{"compound": "Ir(111), with a quarter layer of O in fcc hollows (2×2)", "system": "etch step HF(g) → F (on 1 Ir) + H (on 1 O) (HF splitting its H-F bond, starting over Ir and O), 1.02 nm² cell", "method": "rev-vdW-DF2//r²SCAN+rVV10", "remark": "not checked against measurements", "adsorption energy before reaction (negative if bound) [eV]": -0.26, "reaction energy (from the separated reactants to the product) [eV]": -0.39}
{"compound": "OH-terminated α-cristobalite SiO₂(101), 4.9 single SiOH/nm²", "system": "reaction O-Hf(NEtMe)3* + HCOOH → O-Hf(NEtMe)2(O2CH)* + HNEtMe (co-reactant's ligand exchange; following O-H* + Hf(NEtMe)4 → O-Hf(NEtMe)3* + HNEtMe; the grafted Hf is bonded to one O and one OH of the surface), 1.63 nm² cell", "method": "HSE06-D3(BJ)//r²SCAN+rVV10", "remark": "not checked against measurements", "adsorption energy before reaction (negative if bound) [eV]": -0.70, "reaction energy (from the separated reactants to the separated products, at the best site found) [eV]": -1.04}
{"compound": "clean 2×1-reconstructed Si(001) surface with one C impurity just beneath the reaction site", "system": "reaction SiH4(g) → SiH3* + H* (dissociative adsorption) at the two atoms of one dimer (bare Si and bare Si), 2.36 nm² cell", "method": "HSE06-D3(BJ)//r²SCAN+rVV10", "remark": "not checked against measurements", "adsorption energy before reaction (negative if bound) [eV]": -0.49, "reaction energy (from the separated reactants to the product) [eV]": -2.56}
{"compound": "clean GaN(11-20)", "system": "reaction GeH4(g) → GeH3* + H* (dissociative adsorption; GeH3 goes to the Ga atom and H to the N atom) at two bonded surface atoms (bare Ga and bare N), 1.14 nm² cell", "method": "RPBE//r²SCAN+rVV10", "remark": "not checked against measurements", "adsorption energy before reaction (negative if bound) [eV]": 0.16, "reaction energy (from the separated reactants to the product) [eV]": -0.98}
{"compound": "amorphous HfO₂ with 6.7×10¹⁴ F atoms/cm²", "system": "ligand transfer F* + SiHCl(CH3)2 → H* + SiFCl(CH3)2, which hands H to a top Hf atom (originally bonded to 5 F and 1 O), 1.19 nm² cell", "method": "ωB97M-V//r²SCAN+rVV10", "remark": "not checked against measurements; one patch of a glass that a learned potential made; the surface is metastable, as it has a lower form", "adsorption energy before reaction (negative if bound) [eV]": -1.08, "reaction energy (from the separated reactants to the separated products) [eV]": 0.67, "reaction energy (from the separated reactants to the adsorbed products, before desorption) [eV]": 0.19, "desorption energy of the gaseous product [eV]": 0.48}
{"compound": "(2×1)-reconstructed Si(100) surface with each dimer atom capped by a single F", "system": "etch step F2(g) → F (on a further Si and a further Si) + F (on the site's own Si), with the surface's Si-Si parted (the first reaction of F2 near the Si-Si back bond of (*Ge)(*Si)SiF2; once the site has reacted with 1 F2; Ge in place of one of the site's Si neighbours), 1.18 nm² cell", "method": "rev-vdW-DF2//r²SCAN+rVV10", "remark": "not checked against measurements", "adsorption energy before reaction (negative if bound) [eV]": -0.12, "reaction energy (from the separated reactants to the product) [eV]": -5.81}
{"compound": "fluorinated β-Ga2O3(010), with 11.6 F per nm²", "system": "ligand transfer F* + BBr3 → Br* + BFBr2, which hands Br to a top Ga atom (originally bonded to 3 F and 2 O), 1.37 nm² cell", "method": "HSE06-D3(BJ)//r²SCAN+rVV10", "remark": "not checked against measurements; the surface is metastable, as it has a lower form", "adsorption energy before reaction (negative if bound) [eV]": -1.80, "reaction energy (from the separated reactants to the separated products, in the surface's lowest form found) [eV]": -1.39}
{"compound": "Ge(100)-2×1 with both atoms of every dimer capped by a single H", "system": "reaction Ge-H* + ZnEt2 → Ge-ZnEt* + C2H6 (ligand exchange on a hydrogen-ended surface), 1.28 nm² cell", "method": "ωB97M-V//r²SCAN+rVV10 with a CCSD(T) cluster correction", "remark": "not checked against measurements", "adsorption energy before reaction (negative if bound) [eV]": -0.63, "reaction energy (from the separated reactants to the separated products) [eV]": -1.26, "reaction energy (from the separated reactants to the adsorbed products, before desorption) [eV]": -1.55, "desorption energy of the gaseous product [eV]": 0.29}
{"compound": "monolayer MoS2, with one top S in 16 missing", "system": "etch step HCl(g) → Cl (on 1 Mo) + H (on 2 Mo) (HCl splitting its H-Cl bond, starting over Mo and S), 1.40 nm² cell", "method": "r²SCAN+rVV10", "remark": "not checked against measurements", "adsorption energy before reaction (negative if bound) [eV]": -0.24, "reaction energy (from the separated reactants to the product) [eV]": -0.07}
{"compound": "β-Si3N4(0001) with 6.0 NH2 and 6.0 NH per nm²", "system": "reaction N-InMe2* + NH3 → N-InMe(NH2)* + CH4 (co-reactant's ligand exchange; following N-H* + InMe3 → N-InMe2* + CH4; the grafted In is bonded to one N and two NH2 of the surface), 1.50 nm² cell", "method": "RPBE//r²SCAN+rVV10", "remark": "not checked against measurements", "adsorption energy before reaction (negative if bound) [eV]": -0.08, "reaction energy (from the separated reactants to the separated products) [eV]": -0.54, "reaction energy (from the separated reactants to the separated products, at the best site found) [eV]": -0.66, "reaction energy (from the separated reactants to the adsorbed products, before desorption) [eV]": -0.48, "desorption energy of the gaseous product [eV]": -0.06}
{"compound": "hydroxylated ZrO₂ (monoclinic) (001), 7.5 bridging OH/nm^2", "system": "reaction O-H* + Zr(NEtMe)4 → O-Zr(NEtMe)3* + HNEtMe (first ligand exchange), 1.07 nm² cell", "method": "ωB97M-V//r²SCAN+rVV10", "remark": "not checked against measurements", "adsorption energy before reaction (negative if bound) [eV]": -2.56, "reaction energy (from the separated reactants to the separated products) [eV]": -1.69, "reaction energy (from the separated reactants to the separated products, at the best site found) [eV]": -3.06, "reaction energy (from the separated reactants to the adsorbed products, before desorption) [eV]": -2.79, "desorption energy of the gaseous product [eV]": 1.10}
{"compound": "2×1-reconstructed Si₀.₅Ge₀.₅(100) surface, one Cl per dimer atom", "system": "etch step (*Si)2(*SiCl)GeCl + Cl2(g) → (*Si)2GeCl2 + *SiCl2 (Cl2 breaking the Ge-Si dimer bond), at a site where one Ge atom starts bonded to Cl at 2.16, Si at 2.40, Si at 2.41, Si at 2.46 Å, 1.22 nm² cell", "method": "r²SCAN+rVV10", "remark": "not checked against measurements; one random arrangement of the alloy", "adsorption energy before reaction (negative if bound) [eV]": -0.20, "reaction energy (from the separated reactants to the product) [eV]": -1.63, "reaction energy (from the separated reactants to the product, at the best site found) [eV]": -1.70}
{"compound": "clean, fully strained Si₀.₂₅Ge₀.₇₅(001)-2×1, lattice-matched in plane to Si (strain −3.0%)", "system": "reaction SiH3CH3(g) → SiH2CH3* + H* (dissociative adsorption) at the two atoms of one dimer (bare Si and bare Si), 2.36 nm² cell", "method": "RPBE//r²SCAN+rVV10", "remark": "not checked against measurements; one random arrangement of the alloy", "adsorption energy before reaction (negative if bound) [eV]": 0.04, "reaction energy (from the separated reactants to the product) [eV]": -1.49}
{"compound": "bare rutile SnO₂(110) slab", "system": "etch step Cl2(g) → Cl (on 1 O) + Cl (on 1 Sn) (Cl2 breaking its Cl-Cl bond), 1.29 nm² cell", "method": "r²SCAN+rVV10", "remark": "not checked against measurements; sensitive to the slab's thickness", "adsorption energy before reaction (negative if bound) [eV]": -0.88, "reaction energy (from the separated reactants to the product) [eV]": -1.45}
{"compound": "otherwise H-covered Ge(001)-2×1", "system": "reaction SiH4(g) → SiH3* + H* (dissociative adsorption; SiH3 goes to the Ge atom and H to the Sn atom) at the two atoms of one dimer (bare Ge and bare Sn), 2.56 nm² cell", "method": "rev-vdW-DF2//r²SCAN+rVV10", "remark": "not checked against measurements", "adsorption energy before reaction (negative if bound) [eV]": -0.25, "reaction energy (from the separated reactants to the product) [eV]": -0.93}
{"compound": "bare Pd(111)", "system": "etch step CHF3(g) → CHF2 (on 1 Pd) + F (on 3 Pd) (CHF3 breaking its C-F bond), 1.05 nm² cell", "method": "RPBE//r²SCAN+rVV10", "remark": "not checked against measurements; its electronic state is in doubt", "adsorption energy before reaction (negative if bound) [eV]": 0.22, "reaction energy (from the separated reactants to the product) [eV]": 1.30}